Computed values

## tetragonal AlCeO₄Sr (I4mm, No. 107)
LDA+U results
largest spin moment on one atom: 0.956 μB

## tetragonal O₂RuSSr (P4/mmm, No. 123)
PBEsol results
remark: doubtful
largest spin moment on one atom: 0.268 μB

## trigonal AlAsBN (P3m1, No. 156)
rev-vdW-DF2 results
remark: doubtful
density of states within about 0.2 eV of the Fermi level: 0.172 states/eV per atom

## GaSe (gallium selenide), 2D sheet, at the lattice parameters of GaTe
PBE results
ionization energy: 5.58 eV